compound  symmetry  theory  result
NbAu  Cmme  DFT-LDA  DOS within ~0.2 eV of EF 0.591 states/eV per atom; average Fermi velocity 5.497 10⁵ m/s
Mg₃AuN  Pm3̄m  r²SCAN+SOC  E_f -0.67 eV/atom